PBE0-D3(BJ)/SMD//B3LYP-D4 gives the Si(OH)3-NH2 + H3PO4 reaction in water (Si–N bond breaking, silicon nitride cluster model) (1 further explicit water, etchant at 1 mol/L, associative path) (remark: this method missed its lab check; the change with temperature is unreliable; ωB97M-V's Si-N barriers are far below those from measured etch rates) a log₁₀(k_TST/s⁻¹) per bond (80 °C, [etchant] = 1 M) of 9.2 and a log₁₀(k_TST/s⁻¹) per bond (160 °C, [etchant] = 1 M) of 10.1.
r2SCAN meta-GGA predicts that a Ga atom (bonded to 5 O; to 4 O without the defect; 3.58 Å from the defect) at an O vacancy (charge +2; the missing O was bonded to 2 In, 1 Ga and 1 Zn; nearest metals Ga at 2.1 Å, In at 2.3 Å, Zn at 2.5 Å, In at 2.7 Å and Ga at 3.6 Å) in amorphous oxide with a metal composition of In:Ga:Zn = 1:3:2 (remark: not checked against measurements; a learned potential made the glass; includes a lasting rearrangement of the glass; without the cell's charged background, about 0.2 eV higher per unit of positive charge; with the core hole its sign may differ) has an initial-state ΔBE(Ga 1s) vs. the Ga mean in the defect-free film of 0.14 eV and an initial-state Ga 1s core-level binding energy shift relative to the same atom in the defect-free structure of -0.20 eV.
PBE0-D3(BJ) on r2SCAN+rVV10 geometries gives the reaction Si-O + NH3 → Si-NH2 + H-O of one molecule with one Si-O bond in amorphous Si36F8O68 representing fluorosilicate glass (SiOF) with 7 at.% F (at one 1.61 Å bond picked for a low transition state, with the attacked Si bonded to 1 F and 3 O, and the leaving O to 2 Si at an angle of 135° to the bond) (remark: the same calculation in r2SCAN+rVV10 missed its lab check on reaction energies; the glass is a bond-switching model) an energy of the product minus that of the free molecule plus the empty glass of 0.18 eV.
HSE06 on r2SCAN geometries gives an In atom (bonded to 6 O at 2.10 to 2.41 Å) in amorphous oxide with a metal composition of In:Ga:Zn = 4:2:3 (defect-free, quenched sample 1) (remark: such values missed their lab check, which had only other elements; a learned potential made the glass) a ¹¹⁵In NMR quadrupolar coupling parameter C_Q of -245 MHz.
ωB97M-V//ωB97X-D3(BJ) predicts that the gas-phase dissociation InF3(py)⁺ (in loosely held pieces) → InF3 + pyridine⁺ (py: pyridine) (remark: not checked against measurements) has a 0 K dissociation energy of 0.30 eV.
rev-vdW-DF2//r2SCAN+rVV10 predicts that the reaction O-H* + HfCp(NMe2)3 → O-Hf(C5H5)(NMe2)2* + HNMe2 (HfCp(NMe2)3 = (cyclopentadienyl)tris(dimethylamido)hafnium) at a full inhibitor layer of acetylacetone (enol) (bound by Hacac + OH* → C5H7O2* + H2O; 3.3 per nm²), less one molecule per cell, on amorphous HfO2 with 6.7 OH/nm² (1.19 nm² cell) (remark: not checked against measurements; a surface atom is drawn up, over an unknown barrier; an unconfirmed saddle; one patch of a glass that a learned potential made) has an apparent barrier (transition state vs. separated reactants) of 0.90 eV, an activation barrier relative to the adsorbed state of 1.54 eV and a ΔE‡ shift of the TS level by the inhibitor (inhibited − uninhibited, best site on each) of 2.30 eV.
PBEsol + dilute-defect thermodynamics predicts that Al8Mo3 (No. 12) (0.2 at.% excess Al, cell with β = 101°) (remark: the same calculation in r2SCAN missed its lab check on diffusion in compounds) has an apparent activation energy of b-axis diffusion at 300 °C, Al vacancy mechanism, formation plus migration of 3.25 eV and an effective activation energy for diffusion via Al interstitials along the b axis at 300 °C (formation + migration) of 3.39 eV.
r2SCAN+rVV10 predicts that the removal of one surface atom as SiBr2(g) on initially clean Si(100)-p(2×2) with buckled dimers after adsorption of 13.5 Br atoms per nm² (1.18 nm² cell) (remark: not checked against measurements; a rebuilt layer, which a real surface needn't reach; an upper bound) has an energy of removal at the most favourable site found, using surface ligands where any are needed of 1.76 eV.
HSE06+D3(BJ)//r2SCAN+rVV10 gives tantalum cluster containing 6 atoms on alpha-cristobalite SiO2(101), single silanol density 4.9 per nm² (unreacted with the surface) (remark: the same calculation in r2SCAN+rVV10 missed its lab check; may include a change of the surface itself; rests on an intact structure that is metastable against reacting with the surface; the flat form isn't level) an energy of the heaped or upright form less the flat-lying form of -4.03 eV.
r2SCAN meta-GGA predicts that La-doped t-HfO2 (P42/nmc, 6.25% cation substitution, 1.56% of O sites vacant for charge compensation, dopants filling successive cation planes normal to the polar-phase c axis) (stress-free, Hf30La2O63 cell) (remark: not checked against measurements; the tetragonal cell is distorted, and is tetragonal only on average) has a shortest pseudocubic lattice parameter of 5.109 Å, a pseudocubic lattice parameter b_pc, with a_pc ≤ b_pc ≤ c_pc of 5.119 Å and a largest pseudocubic lattice parameter of 5.177 Å.
DFT-LDA predicts that Gd,Sc-codoped polar orthorhombic (Pca2_1) ZrO2 with Gd on 3.12% and Sc on 3.12% of the cation sites and compensating vacancies on 1.56% of the O sites (stress-free, one quasi-random Zr30GdScO63 cell) (remark: not checked against measurements) has an a-axis length of 5.214 Å, a lattice constant b of 5.028 Å and a unit-cell parameter c of 5.054 Å.
rev-vdW-DF2//r2SCAN+rVV10 predicts that fluorinated monoclinic ZrO2(001), with 7.5 bridging F per nm², after adsorbing 1.9 HF per nm² (1.07 nm² cell) has a ΔV_vac relative to the unmodified surface, referenced to the bulk-like potential in the slab interior of 0.22 eV.
r2SCAN+rVV10 gives the etch step CCl4(g) → CCl3 (near the surface, with no covalent bond to it) + Cl (on 3 Mo) (CCl4 breaking its C-Cl bond) on monolayer MoS2, with one top S in 16 missing (1.40 nm² cell) (remark: not checked against measurements; the path was followed in a higher electronic state) an E_a from the adsorbed state of 0.41 eV, an energy of the transition state relative to the isolated reactants of 0.00 eV, an activation barrier in the reverse direction of 0.84 eV and an effective barrier, defined as the largest rise from any state to a later state of 0.41 eV.
ωB97M-V/SMD//B3LYP-D4 predicts that aqueous Ge(GeH3)2(OH)-H (before any attack on the bond shown by the dash) has a Ge(central)–H(leaving) Wiberg index of 0.95, an intrinsic atomic orbital partial charge on the central germanium atom of 0.59 e, an IAO charge q(H) of the leaving atom of -0.09 e, a highest occupied MO energy of -9.004 eV and a LUMO energy (may be a diffuse state) of 1.026 eV.
r2SCAN-D4//ωB97X-D3(BJ) gives the gas-phase dissociation Ta(NtBu)F2 → TaF2 + NtBu (remark: not checked against measurements; a ground state's spin is unsure) a bond cleavage energy at 0 K of 5.88 eV.
LDA on r2SCAN+rVV10 geometries predicts that Si in place of Al at the 180° domain wall on (10-10) in wurtzite AlN (the zigzag inversion boundary IDB*, at +2% biaxial strain across the polar axis, charge +1, one defect per 93 Å² of wall, wall moving held flat) (remark: not checked against measurements; uncorrected for its images' field, which can attract the wall) has an energy barrier for the domain wall to step through the defect in the easier direction of 2.819 eV, an energy barrier for the domain wall to step through the defect in the harder direction of 2.966 eV, an overall DW propagation barrier across the defect site (easier direction) of 2.890 eV and an overall DW propagation barrier across the defect site (harder direction) of 2.966 eV.